Simulation summary

## Nb₅B₂P (space group No. 69), As-for-P substitution, 1 in 4
r2SCAN+D3(BJ)-ATM+SOC results
remark: doubtful: it includes the strain energy of another functional's geometry
substitution energy: 0.8 eV

## PbSnGe₄Si₁₀ (space group No. 38)
HSE results
median optical transition energy E_med: 4.259 eV
E_mix (ref. SnGe₂Si₅ and PbGe₂Si₅, both I-42m): 0.338 meV per atom

## In₂PdRh (space group No. 123), neutral Pd-on-Rh antisite defect, 32-atom cell
HSEsol results
density of states within about 0.4 eV of the Fermi energy: 0.354 states/eV per atom

## (001)-oriented Ir₂MgO₆ surface (space group No. 136), 9.3 Å film
GGA-PBEsol results
work function Φ: 5.7 eV

## Zn₂HgCdSe₄ (space group No. 25), Li-for-Hg substitution, 1 in 4
r²SCAN results
substitution energy: -1.1 eV

## Li2HfCl6 (space group R-3)
rVV10 results
frequency of the lowest Γ-point optical mode (negative values denote imaginary frequencies): 82.66 1/cm

## Pb₂CGe (space group No. 160)
r²SCAN results
unit-cell edge length a: 4.092 Å
unit-cell parameter c: 20.85 Å
theoretical density: 8.221 g cm⁻³
avg. NN distance rNN: 2.426 Å
minimum interatomic distance: 2.295 Å

## YS, (001)-oriented slab, about 11 Å thick, with Gd for the outermost Y
GGA-PBEsol results
work function Φ: 2.3 eV

## Mo₆BaTe₆ (space group No. 174)
HSE results
calculated gap between the highest occupied and lowest unoccupied levels: 0.057 eV

## (100)-oriented AlCoGe surface (space group No. 129), 5.8 Å film
r²SCAN results
magnetic moment per atom: 0.1 μ_B/atom

## (001)-oriented RhScAs surface (space group No. 62), 15.0 Å film
GGA-PBEsol results
work function Φ: 3.5 eV

## (10-10)-oriented AgBr₃ surface (space group No. 166), 12.1 Å film
r²SCAN results
CBM depth below vacuum: 6.1 eV

## Sr4Hf3ZrO12 (space group P-1), N substituting for O (site 6 of 6), 1 in 24
HSE results
substitution energy: 5.7 eV

## Al₃W₂Ge (space group No. 38)
r2SCAN+SOC results
enthalpy of formation: 0.0 eV atom⁻¹

## TaMoS2Se2 (space group P3m1), Sb substituting for Se (site 1 of 4), 1 in 12
r2SCAN+D3(BJ) results
unit-cell edge length a: 3.323 Å
unit-cell parameter c: 25.28 Å
⟨dNN⟩ (dopant site, 3-fold coordination): 2.765 Å
relative change in mean atomic volume: 0.953 %

## HgZn4Te5 (space group I-4m2), (100) surface, 4.4 Å film
HSEsol results
calculated Eg^dir: 2.543 eV